{"compound": "rhombohedral Cd2HfO6Sn", "space_group": "R3, No. 146", "system": "Al-on-Sn substitution, substitution level 1/4", "method": "HSE", "remark": "doubtful: it includes the strain energy of another functional's geometry", "substitution energy [eV]": -0.45}
{"compound": "minium (lead(II,IV) oxide)", "system": "Zr-on-Pb substitution (6-fold site), substitution level 1/12", "method": "r²SCAN", "substitution energy [eV]": -7.62}
{"compound": "cubic Cs2H6Si", "space_group": "Fm-3m, No. 225", "system": "Ga-on-Si substitution, substitution level 1/8", "method": "GGA-PBEsol", "substitution energy [eV]": 2.56}
{"compound": "Zr2TiS6", "space_group": "P-3m1", "system": "N substituting for S (site 2 of 3), 1 in 24", "method": "vdW-DF2", "remark": "doubtful", "substitution energy [eV]": 1.63}
{"compound": "orthorhombic Al3As8Ga2In3", "space_group": "P222, No. 16", "system": "Sn-on-In substitution (site 2 of 3), substitution level 1/6", "method": "SevenNet-l3i5 (machine-learned potential)", "substitution energy [eV]": 0.55}
{"compound": "cubic indium disilicate", "space_group": "Fd-3m, No. 227", "system": "Pb-on-In substitution, substitution level 1/8", "method": "r2SCAN+rVV10", "substitution energy [eV]": 3.22}
{"compound": "wolframite-type scandium tantalate", "system": "In-on-Ta substitution, substitution level 1/8", "method": "HSE", "substitution energy [eV]": 9.91}
{"compound": "trigonal S2Se6TaW3", "space_group": "P3m1, No. 156", "system": "As-on-S substitution (site 2 of 2), substitution level 1/6", "method": "MACE-MPA-0 (machine-learned potential)", "remark": "doubtful: it includes the strain energy of another functional's geometry", "substitution energy [eV]": 1.63}
{"compound": "hexagonal MgMoN2", "space_group": "P6_3/mmc, No. 194", "system": "Bi-on-Mg substitution, substitution level 1/8", "method": "SevenNet-0 (machine-learned potential)", "substitution energy [eV]": 5.28}
{"compound": "Y5Sn3", "space_group": "P63/mcm", "system": "Lu substituting for Y (15-fold site), 1 in 20", "method": "GGA-PBEsol", "substitution energy [eV]": 0.26}
{"compound": "tetragonal yttrium disilicide", "system": "Cd-on-Si substitution, substitution level 1/20", "method": "vdW-DF3-opt1", "remark": "doubtful: it includes the strain energy of another functional's geometry", "substitution energy [eV]": 0.12}
{"compound": "W3SnS4Se4", "space_group": "Pm", "system": "As substituting for S (site 1 of 4), 1 in 8", "method": "r²SCAN", "remark": "doubtful: it includes the strain energy of another functional's geometry", "substitution energy [eV]": 1.84}
{"compound": "monoclinic CoGe2IrV2", "space_group": "Pm, No. 6", "system": "Pd-on-Ir substitution (site 3 of 4), substitution level 1/8", "method": "HSE", "remark": "doubtful: it includes the strain energy of another functional's geometry", "substitution energy [eV]": 1.71}
{"compound": "trigonal Ge3Si", "space_group": "P3m1, No. 156", "system": "As-on-Si substitution (site 1 of 4), substitution level 1/12", "method": "DFT-LDA", "remark": "doubtful: it includes the strain energy of another functional's geometry", "substitution energy [eV]": 0.47}
{"compound": "monoclinic HfP6Zr5", "space_group": "C2/m, No. 12", "system": "W-on-Zr substitution (site 3 of 3), substitution level 1/15", "method": "HSE", "substitution energy [eV]": 3.96}
{"compound": "CaRu2P2", "space_group": "I4/mmm", "system": "Mg substituting for Ca, 1 in 5", "method": "r2SCAN+SOC", "substitution energy [eV]": 1.64}
{"compound": "matlockite-type yttrium oxychloride", "system": "F-on-O substitution, substitution level 1/8", "method": "DFT-LDA", "remark": "doubtful: it includes the strain energy of another functional's geometry", "substitution energy [eV]": 1.94}
{"compound": "tetragonal Mg2Rh2Sr", "space_group": "I4/mmm, No. 139", "system": "Li-on-Mg substitution, substitution level 1/10", "method": "HSE", "substitution energy [eV]": 0.99}
{"compound": "tetragonal AuGa4Ge3Sr2", "space_group": "P-4m2, No. 115", "system": "Cd-on-Au substitution, substitution level 1/4", "method": "optPBE-vdW", "remark": "doubtful: it includes the strain energy of another functional's geometry", "substitution energy [eV]": 0.82}
{"compound": "tetragonal La2P3Rh4Sc", "space_group": "P-4m2, No. 115", "system": "Sb-on-P substitution (8-fold site), substitution level 1/12", "method": "HSE", "remark": "doubtful: it includes the strain energy of another functional's geometry", "substitution energy [eV]": 0.46}
{"compound": "orthorhombic copper metasilicate", "space_group": "Pmma, No. 51", "system": "Pt-on-Cu substitution, substitution level 1/6", "method": "rVV10", "remark": "not the ground state", "substitution energy [eV]": 1.35}
{"compound": "tetragonal Al5CaRh", "space_group": "P4/mmm, No. 123", "system": "Ga-on-Al substitution (12-fold site), substitution level 1/20", "method": "r²SCAN", "substitution energy [eV]": -0.20}
{"compound": "BaYBSe4", "space_group": "P21/m", "system": "Sr substituting for Ba, 1 in 8", "method": "MACE-MPA-0 (machine-learned potential)", "substitution energy [eV]": 0.28}
{"compound": "rhombohedral LaSSeY", "space_group": "R3m, No. 160", "system": "Hf-on-Y substitution, substitution level 1/7", "method": "HSE", "substitution energy [eV]": 2.14}